We ran LAK + Boltzmann transport with a constant relaxation time on Hf3P2 in Pnma (r2SCAN structure, axes b < c < a) (remark: the same calculation in r2SCAN missed its lab check on Hall coefficients for a constant mean free path) and found that its weak-field ordinary Hall coefficient at 295 K with the magnetic field along the a axis is -11.0 ×10⁻¹⁰ m³/C, its 295 K ordinary Hall coeff. (low field, B along b, − for electrons, + for holes) is -31.5 ×10⁻¹⁰ m³/C, its low-field ordinary Hall coefficient R_H at 295 K for B ∥ c is -2.22 ×10⁻¹⁰ m³/C and its directional mean of the ordinary Hall coefficient for ω_cτ ≪ 1 at 295 K (R_H < 0 for electrons) is -14.9 ×10⁻¹⁰ m³/C.
When interstitial H in amorphous InGaZnO4 (cooled at 270 K/ps) (168-atom sample no. 5, Fermi level at the conduction band minimum, against ½H2) is calculated with DD-PBE0 (remark: a learned potential made the glass; not checked against measurements; includes a lasting rearrangement of the glass), the minimum E_form over sites (q = -1, hydroxyl next to 2 trapped electrons) is -1.52 eV.
We ran r2SCAN+rVV10 on the etch step (*O)SiCl3 + HCl(g) + H2O(g) → *OH + H2O(g) + SiCl4(g) (HCl breaking the last Si-O back bond, with H2O as the proton's relay; once the site has reacted with 1 HCl) on (0001)-oriented α-quartz (SiO2) with 9.7 × 10¹⁴ geminal surface hydroxyls per cm² (1.44 nm² cell) and found that its change in perpendicular dipole moment per cell from the starting surface to the end of the step (positive towards the vacuum, any evolved gas removed) is -0.12 e Å.
When a free-standing (100) film of 8 cation layers cut from tetragonal (P42/nmc) HfO2 (indexed on a 3.6 × 3.6 × 5.2 Å cell, with 1 NH3 taken up on each face per 37 Å² cell) is calculated with r2SCAN+rVV10 (remark: not checked against measurements; it may have no barrier to the lower form; sensitive to the arrangement of H; only metastable; the k-mesh can miss a band edge), the ionisation energy I (mean of top and bottom faces) is 5.74 eV, the average electron affinity (EA) of the top and bottom surfaces is 1.46 eV and the theoretical band gap E_g (counting any surface states) is 4.28 eV.
When a Ga atom (neighbours O at 1.87, 1.91, 1.94, 1.96 and 2.05 Å; nearest metal Ga at 2.93 Å; 2.72 Å from the defect) at interstitial H (charge +1; as a hydroxyl; nearest metals Ga at 2.4 Å, Ga at 2.5 Å, Ga at 2.5 Å, Ga at 2.7 Å and Ga at 2.8 Å) in amorphous-phase Ga2O3 is calculated with HSE06 ΔSCF on r2SCAN geometries (remark: not checked against measurements; a learned potential made the glass; without the cell's charged background, about 0.2 eV higher per unit of positive charge), the core-electron binding energy shift ΔCEBE of Ga 2p from the Ga mean in the defect-free film is 0.53 eV.
We ran rev-vdW-DF2 on atomic Si on the Si/Ti-terminated Ti5Si3(0001) surface (1.44 nm² cell) (remark: not checked against measurements; the program warned about an electronic state) and found that its average formation energy per adsorbate with respect to SiH4 and H2 gases, 0.7 adsorbates/nm² is -0.47 eV, its average formation energy per adsorbate with respect to SiH4 and H2 gases, 2.1 adsorbates/nm² is -0.43 eV, its average formation energy per adsorbate with respect to SiH4 and H2 gases, 4.2 adsorbates/nm² is -0.39 eV, its average formation energy per adsorbate with respect to SiH4 and H2 gases, 6.3 adsorbates/nm² is -0.39 eV and its average formation energy per adsorbate with respect to SiH4 and H2 gases, 16.7 adsorbates/nm² is -0.39 eV.
When H at the Σ13 (510)[001] symmetric tilt grain boundary in bcc Mo (interstitial, 1.32 solute atoms per nm²) is calculated with r2SCAN + Landauer transport (remark: this method missed its lab check on pure metals' clean boundaries; may not be converged), the added area-specific resistance vs. the undoped boundary is -0.035 fΩ m², the AR is 0.553 fΩ m², the electron reflection coefficient R (mean) is 40.6 % and the conductance per area from the Landauer formula is 0.7334 ×10¹⁵ S/m².
We ran transition-state theory on rev-vdW-DF2//r2SCAN+rVV10 on the reaction Si-H* + SiCl4 → Si-Cl* + SiHCl3 on Si(110) surface with each topmost Si atom capped by one hydrogen atom (1.25 nm² cell, gas at 10 Pa) (remark: this method missed its lab check on sticking probabilities) and found that its k_B T² d ln k/dT for the reaction from the adsorbed state at 250 °C is 1.81 eV, its log k (base 10, k in s⁻¹) for the surface reaction from the adsorbed state at 250 °C is -5.5, its log k_b (base 10, backward reaction, s⁻¹) at 250 °C is -6.8 and its log10 of the reactive sticking probability at 250 °C is -19.3.
We ran RPBE on TaB in Cmcm (remark: not checked against measurements) and found that its ballistic conductance per unit area across the (001) plane is 0.557 ×10¹⁵ S/m², its ballistic conductance per unit area across the (100) plane is 0.443 ×10¹⁵ S/m², its ballistic conductance per unit area across the (010) plane is 0.551 ×10¹⁵ S/m², its ballistic conductance per unit area across the (110) plane is 0.460 ×10¹⁵ S/m², its ballistic conductance per unit area across the (101) plane is 0.485 ×10¹⁵ S/m² and its ballistic conductance per unit area across the (011) plane is 0.558 ×10¹⁵ S/m².
We ran optB88-vdW//rev-vdW-DF2 on hfac ligand transfer from BH2OC(CF3)(CHC(CF3)(O))* to the Ru(0001) surface to give BH2* (hfac: hexafluoroacetylacetonate) (remark: the same calculation in rev-vdW-DF2 missed its lab check) and found that its activation barrier relative to the adsorbed reactant is 0.72 eV and its energy of the activated complex relative to the reactant in the gas phase is -2.32 eV.
When the aqueous cleavage of the Si-O bond of Si(OSiH3)3-OSiH3 (a cluster model of SiO2) by water (3 further explicit waters, in pure water, associative path) is calculated with ωB97M-V/C-PCM//B3LYP-D4 (remark: this method missed its lab check; the change with temperature is unreliable), the log10 of the Eyring rate constant per bond (s⁻¹) in pure water at 80 °C is -3.3 and the log10 of the Eyring rate constant per bond (s⁻¹) in pure water at 160 °C is -2.3.
When H_i in diamond (C) (charge -1, no free-carrier scattering) is calculated with PBEsol (partly with r2SCAN force constants) + T-matrix and Boltzmann transport (remark: the same calculation in r2SCAN missed its lab check on dopants that give free carriers; from a small supercell, whose images affect the defect strongly), the critical defect density n_c for a 10% loss of lattice thermal conductivity (LTC) at 300 K is 5.6e+18 cm^-3 and the critical defect density n_c for a 50% loss of lattice thermal conductivity (LTC) at 300 K is 8.6e+19 cm^-3.
We ran PBEsol on rescaled r2SCAN geometries on a free-standing (0001) nanofilm (thickness 0.8 nm) of MoP in P-6m2 (5 atomic layers, both faces Mo-terminated, with 5.5 O atoms/nm² adsorbed in an ordered layer on the top face) (remark: this method missed its lab check on elements' work functions) and found that its average work function of the top and bottom surfaces is 4.56 eV.
When the reaction O-H* + MoO2Cl2 → O-MoO2Cl* + HCl at a full inhibitor layer of (dimethylamino)trimethylsilane (bound by SiMe3(NMe2) + H* → SiC3H9* + C2H7N; 3.0 per nm²) on m-ZrO2(-111) hydroxylated with 4.5 bridging OH nm⁻² (1.33 nm² cell, gas at 10 Pa) is calculated with transition-state theory on HSE06-D3(BJ)//r2SCAN+rVV10 (remark: not checked against measurements; from a constrained structure, not a true saddle; the top may be a constrained point on the way into the layer; with estimated vibrations), the log k (base 10, k in s⁻¹) for the surface reaction from the adsorbed state at 400 °C is 3.8.
When tetragonal (P42/nmc) ZrO2 with Ta on 3.12% of the cation sites and N on 1.56% of the anion sites (stress-free, one quasi-random Zr31TaO63N cell) is calculated with HSE06 on r2SCAN+rVV10 geometries (remark: not checked against measurements), the shift of the highest occupied level from its position in the polar Pca2_1 phase, using anion alignment is -0.07 eV and the conduction band minimum relative to that of the polar Pca21 phase (aligned at the anions) is 0.11 eV.
When the reaction Ir(EtCp)(chd)* → Ir(cyclo[C(CHCH3)CHCHCHCH])(chd)* + H* on Ir(211) (chd: 1,3-cyclohexadiene) is calculated with rev-vdW-DF2 (remark: the saddle is mainly another motion than the bond's breaking), the length of the breaking C-H bond in the transition state is 1.16 Å, the abs(ν_imag) at the TS, rigid slab is 148 cm-1, the Bader charge on the adsorbate in the transition state (net) is -0.10 e and the ΔE_ZPE‡ for the forward reaction is -0.05 eV.